Ca2Fe2Cu in Immm was studied in WC (remark: not the ground state), where its near-Fermi-level density of states (DOS, window half-width ≈ 0.2 eV) equals 1.058 states/eV per atom, its near-EF spin polarization equals -59.22 % and its maximum atom-resolved spin moment equals 2.216 Bohr magnetons. Within GGA-PBEsol, Ni2VSi2 in I4/mmm is found to have a calculated band gap Eg of 0.00 eV. Ni2Rh5Re in I4/mmm (under 8 GPa pressure) was studied in GGA-PBEsol, where its volumetric change equals -2.627 %. B5Al3N4As4 in R3m was studied in r²SCAN, where its V/N equals 12.0 A^3/atom.